Computed values

Crystal & Symmetry & Method & Result \\
\hline
EuAsO2Br & P2_1/m, monoclinic & r2SCAN shifted to the HSE06 gap & refractive index at long wavelengths 2.01; electronic permittivity 4.03; refractive index at 589 nm 2.16; birefringence at long wavelengths 0.147; birefringence at 589 nm 0.213; onset of direct absorption at 1 per μm 2.45 eV \\
K2PmSmSe4 & P2/m & r2SCAN+rVV10 shifted to the HSE06 gap & refractive index at long wavelengths 2.30; electronic permittivity 5.28; refractive index at 589 nm 2.46; birefringence at long wavelengths 0.138; birefringence at 589 nm 0.193; onset of direct absorption at 1 per μm 3.26 eV \\
MgFe(SeO4)2 & I-4m2, tetragonal & r2SCAN+U shifted to the HSE06 gap & refractive index at long wavelengths 1.84; electronic permittivity 3.40; refractive index at 589 nm 1.87; birefringence at long wavelengths 0.131; birefringence at 589 nm 0.138; onset of direct absorption at 1 per μm 4.83 eV \\
C17H12BrClN2O & P-1 & r2SCAN+rVV10 shifted to the HSE06 gap & refractive index at long wavelengths 1.85; electronic permittivity 3.41; refractive index at 589 nm 1.91; birefringence at long wavelengths 0.372; birefringence at 589 nm 0.436; Abbe number 17 \\